DFT results

[r²SCAN] Ba3ScTe2O9 (P-3m1): N(EF) = 0.12 per eV per atom
[r²SCAN] orthorhombic Zr3Ni4Ge4 (Immm): N(EF) = 0.28 per eV per atom
[r²SCAN] orthorhombic La2Zn2Al (Cmmm): N(EF) = 0.94 per eV per atom
[r²SCAN] orthorhombic Zn5Ga (Amm2): N(EF) = 0.24 per eV per atom